DFT results

Neutral V(Te) (site 4 of 5) in Mg2Zn4SeTe5 (P3m1, no. 156) (36-atom cell, μi = μi(pure element)) was studied in HSE06 (remark: doubtful: it includes the strain energy of another functional's geometry), where its defect formation energy equals 3.41 eV.
ScNi2Ag (P4/mmm, no. 123) was studied in HSE06, where its elastic constant C33 equals 188.9 GPa, its elastic constant C44 equals 75.62 GPa and its Poisson's ratio (Hill average) equals 0.313.
Within PBEsol, an Y3Pt2AgIn3(10-10) slab (P-62m, no. 189) (d_slab = 13.3 Å) is found to have a work function of 3.54 eV.
The (101) surface of NbV4Mn5 (P4/mmm) (11.3 Å film) was studied in vdW-DF3-opt2, where its density of states within about 0.2 eV of the Fermi level equals 0.809 states/eV per atom.
Within PET-OMat-S (machine-learned potential), the (100) surface of VRu4Ge3 (I4/mmm) (6.3 Å film) is found to have a surface energy of 1.37 J/m2.
Cl(Te) (site 1 of 6) in TiMo3Se2Te6 (P3m1, no. 156) (1 in every 18 substituted) was studied in LDA (remark: doubtful: it includes the strain energy of another functional's geometry), where its substitution energy equals -0.29 eV.
a CaIrIn4(001) slab (Pmma, no. 51) (d_slab = 7.4 Å) was studied in r2SCAN, where its mean distance to the nearest neighbour equals 2.853 Å, its distance between the film's outermost nuclei equals 5.612 Å and its shortest distance between two atoms equals 2.658 Å.
Within SCAN+rVV10, a two-dimensional crystal of TeSe2 (C2, no. 5) (5-layer slab) (remark: doubtful) is found to have a mean electron mass of 0.49 m_e.
Hf(V) in magnesium orthovanadate (Cmce, no. 64) (1 in every 4 substituted) was studied in HSE06, where its theoretical widest gap near the Fermi level equals 3.581 eV, its theoretical gap between filled and empty levels equals 0.054 eV, its net spin moment of the cell equals 1 μB and its largest spin moment on one atom equals 0.383 μB. Experiment gives undoped Mg3V2O8 (Cmce) an optical gap of 3.85 eV (fundamental absorption boundary, optical absorption).
Within r2SCAN, a neutral Tl vacancy (6-fold site) in Fr2Tl3I5 (C2/m) (30-atom cell) is found to have a mean outward shift of the defect site's first shell of neighbours of 0.181 Å and a largest shift of a host atom of 0.435 Å.
Bi(Sn) (site 2 of 4) in Sn4SiGe5 (Cm, no. 8) (1 in every 12 substituted) was studied in optB88-vdW (remark: doubtful: it includes the strain energy of another functional's geometry), where its substitution energy equals 0.73 eV.
Within HSE06, GaAl2As3 (P6_3mc, no. 186) is found to have a lattice constant a of 4.009 Å, a lattice constant c of 19.78 Å, a density of 4.203 g/cm³, a mean distance to the nearest neighbour of 2.458 Å and a shortest distance between two atoms of 2.456 Å.
Cd(Cu) (site 1 of 3) in La2AuCu4Sn3 (C222, no. 21) (1 in every 12 substituted) was studied in HSE06, where its density of states within about 0.4 eV of the Fermi level equals 0.344 states/eV per atom.
Within PET-MAD-S 1.6 (machine-learned potential), TiAu2Zn2 (Cmcm) is found to have a shear modulus (Hill average) of 28.41 GPa, a Young's modulus (Hill average) of 79.28 GPa, a Poisson's ratio (Hill average) of 0.396, a longitudinal speed of sound in a polycrystal of 3.709 km/s, a transverse speed of sound in a polycrystal of 1.541 km/s and an elastic Debye temperature of 206.4 K.
MoW2FeS4 (P-1) was studied in HSE06 (remark: doubtful: it includes the strain energy of another functional's geometry), where its energy of mixing from Mo3FeS4 and W3FeS4 in the P-1 structure equals -8.491 meV/atom.
Ge substituting for Bi (site 2 of 2) in LiIrBi2O6 (R3) (1 in 6) was studied in r²SCAN+SOC, where its density of states within about 0.4 eV of the Fermi level equals 0.336 states/eV per atom.